## MgNi2P2 in I4/mmm, no. 139
DFT (r2SCAN) results
average volume per atom: 13 A^3/atom

## Ni2FeGa in P4/mmm, no. 123, hydrogen interstitial
DFT (r2SCAN) results
remark: in a cell of 8 atoms
binding energy of an extra hydrogen atom to the host lattice: -0.15 eV
V(host + one H atom) − V(host): 0.5 Å^3

## LiMgTaO4 in P4122, no. 91
DFT (r2SCAN) results
modulus of rigidity: 55 GPa
tensile modulus: 143 GPa

## Hf3Ta2Si3N in P63/mcm, no. 193, (0001) facet
DFT (r2SCAN) results
vacuum work function: 3.7 eV

## Au3Ti10N9 in R-3m
DFT (r2SCAN) results
magnetic moment per atom: 0.0 Bohr magnetons per atom

## ScReC2 in P63/mmc, no. 194
DFT (r2SCAN) results
ρ: 9.90 g/cm3
energy relative to the most stable decomposition products: 1 meV/atom
atomization energy per atom: 7.15 eV per atom
electronic density of states at the Fermi level N(EF): 0.05 per eV per atom

## EuYPd6 in P4/mmm, no. 123
DFT (r2SCAN) results
modulus of rigidity: 49 GPa
tensile modulus: 130 GPa

## LaBi6RuO8(NO3)8 in Cm, no. 8
hybrid DFT (HSE06) results
computed E_gap: 2.5 eV

## K2Sb4O11 in C2/m, no. 12
DFT (r2SCAN) results
average volume per atom: 16 A^3/atom

## γ′-Co3Al
DFT (r2SCAN) results
average volume per atom: 12 A^3/atom

## HfNb4Si2Sb in C2/m, no. 12
DFT (r2SCAN) results
B0: 176 GPa

## Hf2GaC in P63/mmc, no. 194
DFT (PBEsol) results
ρ: 11.44 g/cm3
energy relative to the most stable decomposition products: 6 meV/atom
electronic density of states at the Fermi level N(EF): 0.27 per eV per atom

## V2O3(SO4)2 in R32, no. 155
hybrid DFT (HSE06) results
computed smallest direct band-gap energy Eg,dir: 1.82 eV

## CdBeTe2 in Pmc21, no. 26
r2SCAN+rVV10 results
ρ: 5.59 g/cm3
energy relative to the most stable decomposition products: 40 meV/atom
atomization energy per atom: 3.01 eV per atom

## Pb9TiO11 in P4, no. 75
hybrid DFT (HSE06) results
computed E_gap: 2.4 eV

## BaBeSi in P63/mmc, no. 194
r2SCAN+rVV10 results
modulus of rigidity: 37 GPa
tensile modulus: 89 GPa

## Fe5SiN6 in C2, (100) surface
DFT (r2SCAN) results
surface energy per unit area: 1.8 J m⁻²

## CuTiVS4 in Pmma, no. 51
DFT (r2SCAN) results
remark: the magnetic order is undecided
magnetic moment per atom: 0.3 Bohr magnetons per atom

## GaZr6N4 in Cmcm, no. 63, (001) facet
DFT (r2SCAN) results
surface energy per unit area: 2.0 J m⁻²

## Na2ZnF4 in Fd-3m, no. 227, (310) facet
DFT (r2SCAN) results
VBM depth below vacuum: 6.7 eV

## half-Heusler MgNiSb in F-43m
HSEsol results
magnetic moment per atom: 0.0 Bohr magnetons per atom

## MnGe (manganese monogermanide) in P63/mmc, no. 194, (10-12) facet, slab: large
DFT (r2SCAN) results
r²SCAN ΔE_ads(O): -0.16 eV

## Sr3PbSe3S in Pm-3m, no. 221
G0W0 with spin-orbit coupling results
computed E_gap: 1.1 eV

## Lu2Si2O7 in P41212, interstitial H
DFT (r2SCAN) results
binding energy of an extra hydrogen atom to the host lattice: -2.83 eV
V(host + one H atom) − V(host): 3.2 Å^3
M_tot(host cell + one H atom) − M_tot(host cell): 1 Bohr magnetons

## Y6Ge4SiTe in Pmmn, no. 59
DFT (r2SCAN) results
ρ: 5.58 g/cm3
energy relative to the most stable decomposition products: 48 meV/atom
atomization energy per atom: 4.99 eV per atom
electronic density of states at the Fermi level N(EF): 0.38 per eV per atom

## Cs4MgS3 in P-1, no. 2
DFT (r2SCAN) results
E_f: -1.4 eV per atom

## MgHg3Te4 in P-43m
r2SCANh results
E_f: -0.4 eV per atom

## Na2GaTeO4F3 in Imma, no. 74
DFT (r2SCAN) results
ρ: 4.59 g/cm3
energy relative to the most stable decomposition products: 51 meV/atom
atomization energy per atom: 4.03 eV per atom

## Ta9C2N7 in R-3m, (01-15) surface
DFT (r2SCAN) results
surface energy per unit area: 2.8 J m⁻²

## SrTi(BO3)2 in R-3, no. 148, (10-17) facet
r2SCAN+rVV10 results
surface energy per unit area: 1.0 J m⁻²

## MnFeCo2Ni2GaGe in P-4m2, (100) surface, slab: large
RPBE results
DFT-RPBE adsorption energy E_ads of C: 1.90 eV
DFT-RPBE adsorption energy E_ads of O: -0.14 eV
RPBE adsorption energy difference E_ads(C) − E_ads(O): 2.05 eV

## SiN (silicon mononitride) in P63/mmc, no. 194, (0001) facet
DFT (r2SCAN) results
VBM depth below vacuum: 6.1 eV